| compound | space group | case | method | remark | result |
|---|---|---|---|---|---|
| substrate-free Hf0.5Zr0.5O2 film 7 cation layers thick, cut parallel to the (110) plane of the monoclinic P21/c crystal | - | Hf/Zr/Hf/Zr plane sequence, bare faces | one-shot HSE06 on r²SCAN+rVV10 orbitals and geometries | not checked against measurements; the k-mesh can miss a band edge | ionization potential (IP) at the face with the higher vacuum level 6.52 eV; ionization energy of the surface with the lower vacuum level 6.38 eV; electron affinity referenced to the higher of the slab's two vacuum levels 1.58 eV; electron affinity χ at the face with the lower vacuum level 1.44 eV; calculated VBM–CBM gap (counting any surface states) 4.94 eV |
| rock-salt LaS | Fm-3m | r2SCAN structure | LAK + Boltzmann transport with a constant relaxation time | the same calculation in r2SCAN missed its lab check on Hall coefficients for a constant mean free path; without dispersion, so weakly bound layers or chains may lie too far apart | ordinary Hall coefficient R0 in the weak-field limit at 295 K (negative for electron-like carriers) -2.82 ×10⁻¹⁰ m³/C |
| isolated In⁰–Re⁰ atom pair | - | lowest-energy state found, classical scattering from the repulsive branch, In incident on Re at rest, as a function of laboratory energy | scalar-relativistic r²SCAN | not checked against measurements | Sn(E = 162 eV) 423 eV Å²; Sn(E = 485 eV) 816 eV Å²; Sn(E = 1617 eV) 1570 eV Å²; Sn(E = 4850 eV) 2670 eV Å² |
| amorphous InGaZnO_x (In/Ga/Zn molar ratio 4/2/3) | - | Zn atom (bonded to 4 O; to 5 O without the defect; 2.75 Å from the defect) at interstitial H (charge +1; as a hydroxyl; nearest metals Zn at 2.3 Å, Zn at 2.4 Å, Zn at 2.8 Å, In at 2.9 Å and Zn at 2.9 Å) | r2SCAN | such values missed their lab check; a learned potential made the glass | ⁶⁷Zn quadrupolar coupling constant C_Q -22.4 MHz; asymmetry parameter of the nuclear quadrupole interaction 0.82 |